Computed values

bare Ru(0001) against SiOCH (modelled by methylated amorphous SiO<sub>2</sub> with 2.8 Si-CH<sub>3</sub> and 1.4 OH per nm²), initial uptake of RuO4 after the inhibitor butyl(dimethylamino)dimethylsilane (100 Pa; a layer with a one-molecule gap in each cell wherever it stays, which leaves SiOCH with none), at 10 Pa precursor by transition-state theory on r2SCAN+rVV10 (no better than guessing on published processes) (remark: this method missed its lab check on sticking probabilities; first steps on ideal surfaces, not a film's selectivity; one patch of a glass that a learned potential made; the slab may have a lower form; this approach missed its lab check on selectivity; uptake on Ru(0001) may be too high; uptake on SiOCH may be too low) => log10[uptake rate on Ru(0001) / uptake rate on SiOCH] at 150 °C 13.2, log10[uptake rate on Ru(0001) / uptake rate on SiOCH] at 250 °C 11.5, log10[uptake rate on Ru(0001) / uptake rate on SiOCH] at 350 °C 10.2
BN (F-43m, No. 216), Frank partial at the edge of an interstitial-type faulted loop, b = 1/3⟨111⟩, line direction ⟨110⟩, stacking fault on (111), lowest-energy core structure found, dislocation dipole array with core separation 12 Å by r2SCAN (remark: not checked against measurements; the cell has little or no gap, so it may not be converged) => θ<sub>min</sub> at the N core 89 °, maximum bond angle at the N core 139 °
amorphous indium gallium zinc oxide with an atomic ratio of In:Ga:Zn = 1:3:6, Zn atom (bonded to 4 O; 3.31 Å from the defect) at interstitial H (charge -1; as a hydroxyl; nearest metals Zn at 2.5 Å, Ga at 2.5 Å, In at 2.6 Å, Zn at 2.6 Å and Zn at 2.9 Å) by r2SCAN (remark: such values missed their lab check; a learned potential made the glass; metals trap two of the electrons, and in HSE06 such forms are almost never as stable as charge +1; includes a lasting rearrangement of the glass) => ⁶⁷Zn C_Q 32.2 MHz, EFG asymmetry parameter η 0.17
a free-standing (0001) film of 12 cation layers cut from layered hexagonal (P63/mmc) AlN, indexed on a 3.3 × 3.3 × 4.1 Å cell, bare by r2SCAN on r2SCAN+rVV10 geometries (remark: not checked against measurements) => surface energy per unit area (mean of both faces) 0.96 J/m2, energy relative to bulk wurtzite (P63mc) 315.4 meV per cation, energy of the crystal that it was cut from relative to the bulk wurtzite (P63mc) phase 221.8 meV per cation, absolute electrostatic potential energy difference between the vacuum regions on either side of the slab 0.00 eV